{"compound": "(1 0 0)-oriented TlGaSe2 surface", "space_group": "I4/mcm", "system": "11.9 Å thick layer", "method": "GGA-PBEsol", "VBM depth below vacuum [eV]": 5.58}
{"compound": "(1 1 0)-oriented Tl2S2Te surface", "space_group": "Cmc21", "system": "11.9 Å thick layer", "method": "GGA-PBEsol", "VBM depth below vacuum [eV]": 4.58}